Simulation summary

Formula, Space group, Case, Method, Computed Eg [eV]
Be2Ge2As3P, "C2, no. 5", -, evGW0, 1.6
La3Ga5O12 (lanthanum gallium garnet), "C2, no. 5", -, DFT-HSE06, 4.6
ZrRhAs, "F-43m, no. 216", -, DFT-HSE06, 1.7
MgNb2O4, "P-3m1, no. 164", -, r2SCAN+rVV10, 0.8
AlNbO3, "Pca21, no. 29", -, DFT-r2SCAN, 1.3
MgSc2O4, Fd-3m, -, DFT-HSE06, 5.7
BaAgP3, P212121, -, DFT-HSE06, 1.5
Pd2AgSi3Sb2P6, I-42m, -, DFT-PBEsol, 0.0
LiAl3H, "P4/nmm, no. 129", -, DFT-r2SCAN, 0.0
GaGeO3, "P-31m, no. 162", -, DFT-HSE06, 3.9
Na3Li2Cu3Ti4O12, "P-62m, no. 189", -, r2SCAN+U, 2.1
Cu2ZnGaAlSe5, P1, start: r²SCAN, GW (G0W0 from r2SCAN), 1.4